r2SCAN+rVV10 gives SO2 adsorbed on Si(111), with one H on each top Si atom (coverage 0.87 per nm², intact) a minimum nonbonded S(ads)···H(surf) distance of 2.54 Å and a largest change in d(S–O) from the free to the adsorbed molecule of 0.002 Å.